Calculated properties

Crystal & System & Method & Remark & d(Mo_mol···C_inh), shortest [Å] & d$_{min}$(O_molecule–Ti_surface) [Å] & Elevation of the precursor's Mo above the highest non-hydrogen atom of the undisturbed layer [Å] & net charge of the adsorbed molecule by Bader charge analysis [e] \\
\hline
clean TiN (100) facet & MoO2Cl2 adsorbed on a full inhibitor layer of 3-hexyne (bound by hexyne → C6H9* + ½ H2; 2.8 per nm²), 1.78 nm² periodic slab model & r2SCAN+rVV10 & its electronic state is in doubt & 2.07 & 1.80 & -2.2 & -0.97 \\